First-principles data

| Formula | Space group | Theory | Remark | Enthalpy of formation [eV per atom] |
|---|---|---|---|---|
| MgZnO2 | Pmmn | r2SCAN+rVV10 | doubtful: it includes the strain energy of another functional's geometry | -2.4 |
| InGa2BSb4 | R3m, rhombohedral | HSE06 | - | 0.1 |
| intermetallic Ag2LaCu | F-43m, cubic | PBEsol | - | -0.1 |
| In4AlAs5 (indium aluminum arsenide) | R3m, rhombohedral | r²SCAN | - | -0.4 |
| intermetallic SrCa4Mg | P4/mmm, tetragonal | GAM | - | 0.0 |
| CaAg5Si (calcium silver silicide) | P4/mmm, tetragonal | PBEsol | - | 0.0 |
| LiInRuH6 (lithium indium ruthenium hydride) | P312, trigonal | PBEsol | - | -0.1 |
| Cd2ScGe | P4/mmm | rVV10 | - | -0.3 |
| intermetallic Nb2RuAg | P4/mmm, tetragonal | HSE06 | - | 0.1 |
| RbAlSe2 (rubidium aluminum selenide) | R-3m, rhombohedral | AM05 | doubtful: it includes the strain energy of another functional's geometry | -1.0 |
| intermetallic TaCoCuAl | F-43m, cubic | LDA | - | -0.3 |
| intermetallic Ta7In | Fm-3m, cubic | LDA | doubtful: it includes the strain energy of another functional's geometry | 0.2 |
| GaIn2SbTe6 | Pm, monoclinic | rev-vdW-DF2 | doubtful: it includes the strain energy of another functional's geometry | -0.2 |
| intermetallic Ir7In | Fm-3m, cubic | rVV10 | - | 0.0 |
| CrGa2Se4 | P-3m1 | r²SCAN | doubtful: it includes the strain energy of another functional's geometry | -0.7 |
| Rb2NaAsF6 | Fm-3m, cubic | HSE06 | doubtful: it includes the strain energy of another functional's geometry | -2.6 |